[r2SCAN] SrCu5P3 [Cmcm]: root-mean-square Fermi velocity = 4.45 10⁵ m/s, plasma frequency along a = 4.33 eV, plasma frequency along b = 3.42 eV, plasma frequency along c = 2.22 eV